We ran r²SCAN+rVV10 on the (11-1) surface of Zn2Si2AsP3 (space group C2) and found that its specific surface energy is 1.07 J/m².